[DFT-LDA] AgCa2Si3 (#69), substitutional platinum impurity at the silver site (PtAg), 1 in 4: density of states within about 0.4 eV of the Fermi level = 0.271 states/eV per atom
[HISS] GeN2SiV4 (#187) (remark: doubtful: the k-mesh, or the interpolation on it, may be too coarse): density of states within about 0.4 eV of the Fermi level = 0.575 states/eV per atom
[GGA-PBEsol] AsBaSb (#156): density of states within about 0.4 eV of the Fermi level = 0.316 states/eV per atom
[r²SCAN] Co2IrNi (#123), substitutional rhodium impurity at the cobalt site (RhCo), 1 in 16: density of states within about 0.4 eV of the Fermi level = 0.856 states/eV per atom, spin polarisation near the Fermi level = -37.13 %, net spin moment of the cell = 43.13 μB, largest spin moment on one atom = 2.112 μB
[GGA-PBEsol] AlNb2Pt9 (#123), substitutional zinc impurity at the platinum site (ZnPt) (site 3 of 4), 1 in 18: density of states within about 0.4 eV of the Fermi level = 0.763 states/eV per atom
[SCAN+rVV10] Fe13GeSn2 (#123): density of states within about 0.4 eV of the Fermi level = 0.632 states/eV per atom, spin polarisation near the Fermi level = -44.48 %, largest spin moment on one atom = 2.800 μB
[HSE] Ti (P6/mmm), Sn substituting for Ti (14-fold site), 1 in 36 (remark: doubtful: the average over energy may be far from the value at the Fermi level itself, and can even change the other way): density of states within about 0.4 eV of the Fermi level = 0.625 states/eV per atom
[OFR2] W2TiVO8 (P2/m), neutral O vacancy (next to 2 Ti and 1 W), 24-atom cell (remark: not the ground state): density of states within about 0.4 eV of the Fermi level = 0.444 states/eV per atom, spin polarisation near the Fermi level = 29.60 %, net spin moment of the cell = 7.776 μB, largest spin moment on one atom = 1.953 μB